First-principles data

compound & case & method & remark & result \\
\hline
amorphous HfO₂ with 6.7 OH/nm² & reaction O-H* + ZrCp(NMe2)3 → O-Zr(C5H5)(NMe2)2* + HNMe2 (ZrCp(NMe2)3 = (cyclopentadienyl)tris(dimethylamido)zirconium) at a full inhibitor layer of butanethiol (bound by BuSH + OH* → C4H9S* + H2O; 3.3 per nm²), less one molecule per cell,, 1.19 nm² surface unit cell, gas-phase pressure of 10 Pa & transition-state theory on optB88-vdW//r2SCAN+rVV10 & not checked against measurements; an unconfirmed saddle; one patch of a glass that a learned potential made; with estimated vibrations & Arrhenius activation energy of the reaction from the adsorbed state (250 °C) 0.40 eV; log10 of the rate constant of the reaction from the adsorbed state in s⁻¹ (250 °C) 6.6; log10 of the reverse rate constant in s⁻¹ (250 °C) 6.9; log10 of the reaction probability per collision (250 °C) -1.2 \\
bare TiN(100) & MoCl5 adsorbed on a full inhibitor layer of diethyl sulfide (bound by Et2S → C2H5S* + C2H5*; 2.2 per nm²), less one molecule per cell,, 1.78 nm² cell & r2SCAN+rVV10 & its electronic state is in doubt & shortest distance from the molecule's Cl to the surface's Ti 2.40 Å; height of the precursor's Mo above the undisturbed layer's top heavy atom -1.1 Å; net Bader charge of the adsorbed molecule -1.38 e \\
W (110), bare & reaction HfCl4 → HfCl3* + Cl* at a full inhibitor layer of butanethiol (bound by BuSH → C4H9S* + ½ H2; 6.1 per nm²), cell footprint 1.48 nm² & r2SCAN+rVV10 & not checked against measurements; the top may be a constrained point on the way into the layer & transition-state energy (relative to the separated reactants) 3.41 eV; shift of the transition-state energy by the inhibitor (inhibited less uninhibited surface, each at its best site) 6.43 eV \\